First-principles data

Calculations on IrTe2 (space group C2/m) with MACE-MPA-0 (machine-learned potential) yield a formation enthalpy of -0.3 eV per atom. With PET-OMat-S+D3(BJ) (machine-learned potential), we obtain for HfS₆Sn₂ (space group C2/m, monoclinic) a formation enthalpy of -0.9 eV per atom. With PBEsol, we obtain for zinc-blende BiGa (space group F-43m, cubic) a formation enthalpy of 0.1 eV per atom. Experimentally, CuInTe2 (I-42d) has a formation enthalpy of -107.1 kJ/mol. With PBEsol, we obtain for CuInTe₂ (space group I-42d, tetragonal) (remark: doubtful: it includes the strain energy of another functional's geometry) a formation enthalpy of -0.2 eV per atom. Calculations on PbSb₂Te₄ (space group R-3m, rhombohedral) with PET-MAD-S 1.6 (machine-learned potential) (remark: doubtful: it includes the strain energy of another functional's geometry) yield a formation enthalpy of -0.2 eV per atom. With PBEsol, we obtain for La₃PTe₂ (space group I4/mmm, tetragonal) a formation enthalpy of -1.6 eV per atom. With PET-OMat-S (machine-learned potential), we obtain for CuGe₂PdSi₂ (space group R3m, rhombohedral) a formation enthalpy of 0.0 eV per atom. Calculations on GeSi₂Sn (space group Fmm2, orthorhombic) with PET-OMAD-S (machine-learned potential) yield a formation enthalpy of 0.2 eV per atom.